First-principles data

Within DFT (PBE), P_Sb (site 2 of 2) in Ga4Sb3Bi [#115] (substituted fraction x = 1/12) (remark: doubtful) is found to have a substitution energy E_sub of -0.09 eV.
S_O in strontium magnesium rhenium oxide (Sr2MgReO6) [#225] (substituted fraction x = 1/24) was studied in r2SCAN meta-GGA (remark: doubtful: it includes the strain energy of another functional's geometry), where its substitution energy E_sub equals 3.97 eV.
Within DFT (PBE), Ge substituting for As (next to 2 Al and 2 Ga) in AlGaAs2 [I-4m2] (1 in 16) (remark: doubtful: it includes the strain energy of another functional's geometry) is found to have a substitution energy E_sub of 1.48 eV.
In_Cu in Cu-Al compound Cu2Al3 [#164] (substituted fraction x = 1/12) was studied in r2SCAN meta-GGA, where its substitution energy E_sub equals 2.75 eV.